formula, symmetry, theory, remark, result
bismuth orthoniobate, Cmcm, DFT (PBEsol), doubtful, hole mass (harmonic mean over directions) 2.938 m_e
Na3MnO4, I-42m, r2SCAN meta-GGA, -, hole mass (harmonic mean over directions) 3.201 m_e; largest spin moment on one atom 1.719 μB